| crystal | space group | system | theory | remark | result |
|---|---|---|---|---|---|
| gallium arsenide | - | point defect Cl(As), neutral charge state, relaxed off-site Cl, defect density 1e20 cm^-3 | r2SCAN + T-matrix and Boltzmann transport | this method missed its lab check; rough, as an atom is too loosely held to be harmonic | lattice thermal conductivity at 300 K (free paths limited by boundaries to 20 nm) 4.55 W/(m K); lattice thermal conductivity at 300 K (free paths limited by boundaries to 100 nm) 7.13 W/(m K); lattice thermal conductivity at 300 K (free paths limited by boundaries to 1000 nm) 9.38 W/(m K) |
| bixbyite indium oxide | Ia-3, no. 206 | point defect C(O), -1 charge state with 1 unpaired e⁻, excluding scattering by free carriers | r2SCAN + T-matrix and Boltzmann transport | this method missed its lab check on dopants that give free carriers; the defect's scattering is probably a little low; leaves out scattering by the defect's spin or reorientation; the change in the bonds probably reaches beyond the atoms calculated | lattice thermal conductivity at 300 K (1e17 defects/cm³) 13.4 W/(m K); lattice thermal conductivity at 300 K (1e18 defects/cm³) 13.4 W/(m K); lattice thermal conductivity at 300 K (1e19 defects/cm³) 13.3 W/(m K); lattice thermal conductivity at 300 K (1e20 defects/cm³) 12.1 W/(m K); lattice thermal conductivity at 300 K (1e21 defects/cm³) 8.10 W/(m K) |
| AlSb | F-43m | P on Al's site, neutral, 1e20 defects/cm³ | HSE06 (partly with r2SCAN force constants) + T-matrix and Boltzmann transport | the same calculation in r2SCAN missed its lab check; from a small supercell, whose images affect the defect strongly | lattice thermal conductivity at 300 K (with only the defect's mass change) 68.1 W/(m K); lattice thermal conductivity at 300 K (with only the defect's force-constant change) 18.4 W/(m K) |
| aluminum nitride | - | point defect C(N), charge state q = 0, spin S = 1/2, defect density 1×10²⁰ cm⁻³ | r2SCAN + T-matrix and Boltzmann transport | this method missed its lab check; leaves out scattering by the defect's spin or reorientation | lattice thermal conductivity at 300 K (perpendicular to c) 127 W/(m K); lattice thermal conductivity at 300 K (along c) 127 W/(m K) |
| gallium nitride | - | point defect Sc(Ga), direction-averaged, at a neutral defect density of 1e20 cm^-3 | PBEsol (partly with r2SCAN force constants) + T-matrix and Boltzmann transport | the same calculation in r2SCAN missed its lab check; from a small supercell, whose images affect the defect strongly | lattice thermal conductivity at 300 K (free paths limited by boundaries to 20 nm) 19.0 W/(m K); lattice thermal conductivity at 300 K (free paths limited by boundaries to 100 nm) 49.0 W/(m K); lattice thermal conductivity at 300 K (free paths limited by boundaries to 1000 nm) 101 W/(m K) |
| aluminum arsenide | - | point defect Se(As), charge state +1, free-carrier scattering neglected | PBEsol (partly with r2SCAN force constants) + T-matrix and Boltzmann transport | the same calculation in r2SCAN missed its lab check on dopants that give free carriers; the defect's scattering is probably a little low; the change in the bonds probably reaches beyond the atoms calculated | lattice thermal conductivity at 300 K (1e17 defects/cm³) 70.5 W/(m K); lattice thermal conductivity at 300 K (1e18 defects/cm³) 70.5 W/(m K); lattice thermal conductivity at 300 K (1e19 defects/cm³) 69.8 W/(m K); lattice thermal conductivity at 300 K (1e20 defects/cm³) 64.6 W/(m K); lattice thermal conductivity at 300 K (1e21 defects/cm³) 43.3 W/(m K) |
| α-Al2O3 | R-3c | Br on O's site, charge +1, no free-carrier scattering, 1e20 defects/cm³, averaged over directions | HSE06 (partly with r2SCAN force constants) + T-matrix and Boltzmann transport | the same calculation in r2SCAN missed its lab check on dopants that give free carriers; the defect's scattering is probably a little low | lattice thermal conductivity at 300 K (with only the defect's force-constant change) 30.7 W/(m K) |
| diamond cubic Si | Fd-3m | Ru on Si's site, neutral, 1e20 defects/cm³ | r2SCAN + T-matrix and Boltzmann transport | this method missed its lab check | lattice thermal conductivity at 300 K (free paths limited by boundaries to 20 nm) 13.6 W/(m K); lattice thermal conductivity at 300 K (free paths limited by boundaries to 100 nm) 26.3 W/(m K); lattice thermal conductivity at 300 K (free paths limited by boundaries to 1000 nm) 41.6 W/(m K) |
| gallium phosphide | - | point defect Cu(Ga), charge state -2, free-carrier scattering neglected | PBEsol (partly with r2SCAN force constants) + T-matrix and Boltzmann transport | the same calculation in r2SCAN missed its lab check on dopants that give free carriers; the defect's scattering is probably a little low; the change in the bonds probably reaches beyond the atoms calculated | lattice thermal conductivity at 300 K (1e17 defects/cm³) 96.9 W/(m K); lattice thermal conductivity at 300 K (1e18 defects/cm³) 96.7 W/(m K); lattice thermal conductivity at 300 K (1e19 defects/cm³) 94.3 W/(m K); lattice thermal conductivity at 300 K (1e20 defects/cm³) 77.4 W/(m K); lattice thermal conductivity at 300 K (1e21 defects/cm³) 39.5 W/(m K) |
| 4H-SiC | P63mc | Al on Si's site, 4H polytype, hexagonal (h) Si site, charge -1, no free-carrier scattering, 1e20 defects/cm³, averaged over directions | PBEsol (partly with r2SCAN force constants) + T-matrix and Boltzmann transport | the same calculation in r2SCAN missed its lab check on dopants that give free carriers; the defect's scattering is probably a little low | lattice thermal conductivity at 300 K (with only the defect's force-constant change) 375 W/(m K) |
| B3 aluminum phosphide | - | point defect Be(Al), charge state -1, free-carrier scattering neglected | HSE06 (partly with r2SCAN force constants) + T-matrix and Boltzmann transport | the same calculation in r2SCAN missed its lab check on dopants that give free carriers; the defect's scattering is probably a little low | lattice thermal conductivity at 300 K (1e17 defects/cm³) 105 W/(m K); lattice thermal conductivity at 300 K (1e18 defects/cm³) 105 W/(m K); lattice thermal conductivity at 300 K (1e19 defects/cm³) 102 W/(m K); lattice thermal conductivity at 300 K (1e20 defects/cm³) 82.1 W/(m K); lattice thermal conductivity at 300 K (1e21 defects/cm³) 44.6 W/(m K) |
| c-boron arsenide | - | point defect O(As), defect charge +1, O in a relaxed off-site position, scattering by free carriers excluded | PBEsol (partly with r2SCAN force constants) + T-matrix and Boltzmann transport | the same calculation in r2SCAN missed its lab check on dopants that give free carriers; rough, as it's largely extrapolated to long waves; from a small supercell, whose images affect the defect strongly | lattice thermal conductivity at 300 K (1e21 defects/cm³) 30.4 W/(m K) |
| indium phosphide | - | point defect Sn(P), -1 charge state, 1 × 10²⁰ defects per cm³, excluding phonon scattering by free carriers | PBEsol (partly with r2SCAN force constants) + T-matrix and Boltzmann transport | the same calculation in r2SCAN missed its lab check on dopants that give free carriers; the defect's scattering is probably a little low | lattice thermal conductivity at 300 K (free paths limited by boundaries to 20 nm) 3.45 W/(m K); lattice thermal conductivity at 300 K (free paths limited by boundaries to 100 nm) 7.08 W/(m K); lattice thermal conductivity at 300 K (free paths limited by boundaries to 1000 nm) 13.0 W/(m K) |
| ZnInGaO4 | R3m | Hf on Ga's site, ordered model, charge +1, no free-carrier scattering, averaged over directions | HSE06 (partly with r2SCAN force constants) + T-matrix and Boltzmann transport | the same calculation in r2SCAN missed its lab check on dopants that give free carriers; the defect's scattering is probably a little low; the real, disordered material conducts heat much less well | lattice thermal conductivity at 300 K (1e17 defects/cm³) 25.4 W/(m K); lattice thermal conductivity at 300 K (1e18 defects/cm³) 25.3 W/(m K); lattice thermal conductivity at 300 K (1e19 defects/cm³) 24.9 W/(m K); lattice thermal conductivity at 300 K (1e20 defects/cm³) 21.5 W/(m K); lattice thermal conductivity at 300 K (1e21 defects/cm³) 12.8 W/(m K) |
| zinc blende boron phosphide | F-43m, no. 216 | point defect H(i), charge state -1, free-carrier scattering neglected | PBEsol (partly with r2SCAN force constants) + T-matrix and Boltzmann transport | the same calculation in r2SCAN missed its lab check on dopants that give free carriers; from a small supercell, whose images affect the defect strongly | lattice thermal conductivity at 300 K (1e17 defects/cm³) 495 W/(m K); lattice thermal conductivity at 300 K (1e18 defects/cm³) 488 W/(m K); lattice thermal conductivity at 300 K (1e19 defects/cm³) 445 W/(m K); lattice thermal conductivity at 300 K (1e20 defects/cm³) 320 W/(m K); lattice thermal conductivity at 300 K (1e21 defects/cm³) 172 W/(m K) |
| gallium antimonide | - | point defect C(Ga), +1 charge state, 1 × 10²⁰ defects per cm³, excluding phonon scattering by free carriers | PBEsol (partly with r2SCAN force constants) + T-matrix and Boltzmann transport | the same calculation in r2SCAN missed its lab check on dopants that give free carriers; the host's gap nearly or wholly closes in this functional; sensitive to a small gap between the defect's levels | lattice thermal conductivity at 300 K (with only the defect's mass change) 26.0 W/(m K) |
| boron nitride | F-43m, no. 216 | point defect Na(i), charge state +1, free-carrier scattering neglected | PBEsol (partly with r2SCAN force constants) + T-matrix and Boltzmann transport | the same calculation in r2SCAN missed its lab check on dopants that give free carriers; the defect's scattering is probably a little low | lattice thermal conductivity at 300 K (1e17 defects/cm³) 865 W/(m K); lattice thermal conductivity at 300 K (1e18 defects/cm³) 837 W/(m K); lattice thermal conductivity at 300 K (1e19 defects/cm³) 662 W/(m K); lattice thermal conductivity at 300 K (1e20 defects/cm³) 322 W/(m K); lattice thermal conductivity at 300 K (1e21 defects/cm³) 121 W/(m K) |
| monoclinic hafnium oxide | P2_1/c, no. 14 | point defect Zr(Hf), neutral, 1e20 defects/cm³, axes a < b < c | PBEsol (partly with r2SCAN force constants) + T-matrix and Boltzmann transport | the same calculation in r2SCAN missed its lab check; the host's anharmonic force constants fit less well than usual | lattice thermal conductivity at 300 K (along a) 12.6 W/(m K); lattice thermal conductivity at 300 K (along b) 14.5 W/(m K); lattice thermal conductivity at 300 K (perpendicular to a and b) 10.9 W/(m K) |
| rutile tin dioxide | P4_2/mnm, no. 136 | point defect Mo(Sn), +2 charge state, 1 × 10²⁰ defects per cm³, excluding phonon scattering by free carriers | HSE06 (partly with r2SCAN force constants) + T-matrix and Boltzmann transport | the same calculation in r2SCAN missed its lab check on dopants that give free carriers; the defect's scattering is probably a little low; the change in the bonds probably reaches beyond the atoms calculated | lattice thermal conductivity at 300 K (perpendicular to c) 28.6 W/(m K); lattice thermal conductivity at 300 K (along c) 41.9 W/(m K) |
| indium arsenide | - | point defect Ta(In), +2 charge state, 1 × 10²⁰ defects per cm³, excluding phonon scattering by free carriers | HSE06 (partly with r2SCAN force constants) + T-matrix and Boltzmann transport | the same calculation in r2SCAN missed its lab check on dopants that give free carriers; the defect's scattering is probably a little low; the change in the bonds probably reaches beyond the atoms calculated; from a small supercell, whose images affect the defect strongly | lattice thermal conductivity at 300 K (free paths limited by boundaries to 20 nm) 2.55 W/(m K); lattice thermal conductivity at 300 K (free paths limited by boundaries to 100 nm) 4.86 W/(m K); lattice thermal conductivity at 300 K (free paths limited by boundaries to 1000 nm) 8.91 W/(m K) |
| MgO | Fm-3m | Er on Mg's site, charge +1, no free-carrier scattering, 1e20 defects/cm³ | r2SCAN + T-matrix and Boltzmann transport | this method missed its lab check on dopants that give free carriers; the defect's scattering is probably a little low | lattice thermal conductivity at 300 K (free paths limited by boundaries to 20 nm) 16.1 W/(m K); lattice thermal conductivity at 300 K (free paths limited by boundaries to 100 nm) 23.9 W/(m K); lattice thermal conductivity at 300 K (free paths limited by boundaries to 1000 nm) 30.3 W/(m K) |
| β-gallium oxide | - | point defect C(O), O site with CN = 3 (two neighbors are tetrahedral Ga), charge 0, C off-center after relaxation, direction-averaged | PBEsol (partly with r2SCAN force constants) + T-matrix and Boltzmann transport | the same calculation in r2SCAN missed its lab check | lattice thermal conductivity at 300 K (1e17 defects/cm³) 17.0 W/(m K); lattice thermal conductivity at 300 K (1e18 defects/cm³) 16.9 W/(m K); lattice thermal conductivity at 300 K (1e19 defects/cm³) 16.7 W/(m K); lattice thermal conductivity at 300 K (1e20 defects/cm³) 15.0 W/(m K); lattice thermal conductivity at 300 K (1e21 defects/cm³) 9.87 W/(m K) |
| diamond (carbon) | - | point defect O(C), charge state +1, 1 unpaired electron, free-carrier scattering neglected, defect concentration 1 × 10²⁰ cm⁻³ | PBEsol (partly with r2SCAN force constants) + T-matrix and Boltzmann transport | the same calculation in r2SCAN missed its lab check on dopants that give free carriers; leaves out scattering by the defect's spin or reorientation; from a small supercell, whose images affect the defect strongly | lattice thermal conductivity at 300 K (free paths limited by boundaries to 20 nm) 64.9 W/(m K); lattice thermal conductivity at 300 K (free paths limited by boundaries to 100 nm) 178 W/(m K); lattice thermal conductivity at 300 K (free paths limited by boundaries to 1000 nm) 398 W/(m K) |
| zinc blende GeSi | F-43m, no. 216 | point defect Cu(i), ordered cell, defect charge +1, scattering by free carriers not included | HSE06 (partly with r2SCAN force constants) + T-matrix and Boltzmann transport | the same calculation in r2SCAN missed its lab check on dopants that give free carriers; the real, disordered material conducts heat much less well | lattice thermal conductivity at 300 K (1e17 defects/cm³) 131 W/(m K); lattice thermal conductivity at 300 K (1e18 defects/cm³) 121 W/(m K); lattice thermal conductivity at 300 K (1e19 defects/cm³) 94.5 W/(m K); lattice thermal conductivity at 300 K (1e20 defects/cm³) 51.7 W/(m K); lattice thermal conductivity at 300 K (1e21 defects/cm³) 21.0 W/(m K) |
| β-silicon nitride | P6_3/m, no. 176 | point defect As(Si), q = +1, w/o free-carrier scattering, directional avg. | r2SCAN + T-matrix and Boltzmann transport | this method missed its lab check on dopants that give free carriers; the defect's scattering is probably a little low; this method makes the pure crystal's conductivity far too high | lattice thermal conductivity at 300 K (1e17 defects/cm³) 205 W/(m K); lattice thermal conductivity at 300 K (1e18 defects/cm³) 202 W/(m K); lattice thermal conductivity at 300 K (1e19 defects/cm³) 183 W/(m K); lattice thermal conductivity at 300 K (1e20 defects/cm³) 115 W/(m K); lattice thermal conductivity at 300 K (1e21 defects/cm³) 46.7 W/(m K) |
| wurtzite BeO | P63mc | C on Be's site, charge +2, no free-carrier scattering, 1e20 defects/cm³ | PBEsol (partly with r2SCAN force constants) + T-matrix and Boltzmann transport | the same calculation in r2SCAN missed its lab check on dopants that give free carriers; the defect's scattering is probably a little low | lattice thermal conductivity at 300 K (perpendicular to c) 194 W/(m K); lattice thermal conductivity at 300 K (along c) 189 W/(m K) |